First-principles data

| Compound | Space group | Case | Theory | Remark | Equilibrium activation energy for diffusion by the Hf vacancy mechanism, relative to its most stable site (Hf-rich limit) [eV] | Q (V_N mechanism, equilibrium, Hf-rich, from the most stable site) [eV] | Q (V_Hf mechanism, equilibrium, N-rich, from the most stable site) [eV] | Equilibrium activation energy for diffusion by the N vacancy mechanism, relative to its most stable site (N-rich limit) [eV] |
|---|---|---|---|---|---|---|---|---|
| hafnium nitride (HfN) | Fm3̄m | Ga impurity, element-rich limits at μ_i = μ_i(pure element) or where a vacancy formation energy reaches zero, other compounds neglected | PBEsol on r2SCAN geometries | the same calculation in r2SCAN missed its lab check | 5.92 | 3.31 | 3.49 | 8.47 |